{"compound": "Mg2Zn3S4Se", "space_group": "Imm2", "system": "neutral Zn vacancy (site 1 of 3), 30-atom cell, from the pure elements", "method": "SOGGA11", "remark": "doubtful: it includes the strain energy of another functional's geometry", "formation enthalpy [eV]": 4.12}
{"compound": "Pt₃Ag₂Cu₂", "space_group": "C2/m, No. 12", "method": "PBEsol", "near-Fermi-level density of states (DOS, window half-width ≈ 0.4 eV) [states/eV per atom]": 0.601}
{"compound": "ZrVMn₄", "space_group": "F4̄3m, No. 216", "method": "r²SCAN", "remark": "doubtful", "near-Fermi-level density of states (DOS, window half-width ≈ 0.4 eV) [states/eV per atom]": 0.810, "spin polarisation of the electronic states near the Fermi level [%]": 25.54, "largest local spin magnetic moment μ_spin [μ_B]": 1.927}
{"compound": "BaMgZn₂Ga₂(112̄0) surface", "space_group": "P3̄m1, No. 164", "system": "8.8 Å thick film", "method": "HSE06", "remark": "doubtful: it includes the strain energy of another functional's geometry", "surface energy per unit area [J/m^2]": 0.71}